First-principles data

Q: What does r²SCAN ΔSCF on r²SCAN+rVV10 geometries give for a surface Rh atom (bonded to 9 Rh, and to Al of the adsorbate; level with the adsorbate-free surface's top heavy atom) beside reacted AlCl3 (split into AlCl2 (on Rh) and Cl (on Rh)) on adsorbate-free Rh(111) (coverage 1.01 per nm²) (remark: its lab check passed, but had no case like this; other products may be lower)?
A: The Rh 3d5/2 XPS peak position on a Fermi-referenced binding-energy scale calibrated with one measured line is 306.92 eV, the Rh 3d5/2 binding energy shift relative to the substrate peak is -0.30 eV, the ΔBE_initial(Rh 3d5/2) vs. substrate peak is -0.49 eV and the final-state term of ΔEB(Rh 3d5/2) relative to the substrate peak is 0.19 eV.